First-principles data

1. BrCa2I3 (P3m1): SevenNet-l3i5+D3(BJ) (machine-learned potential) B0 14 GPa
2. HfO6PbSr2 (P4/mmm): DFT-PBEsol B0 150 GPa
3. NTa (P63/mmc): PET-OMat-S (machine-learned potential) B0 337 GPa [experiment: NTa (phase not stated): bulk modulus 288 GPa]
4. FePtV6 (Pm-3): SevenNet-l3i5 (machine-learned potential) B0 216 GPa
5. TaRuIrCo (Pmmm): DFT-PBEsol B0 311 GPa
6. As2Ga2InSb (P3m1): DFT-r2SCAN B0 59 GPa
7. Li2NbSe6Ta (R3): SevenNet-l3i5 (machine-learned potential) B0 38 GPa
8. O3-type CrNaS2: DFT-PBEsol B0 65 GPa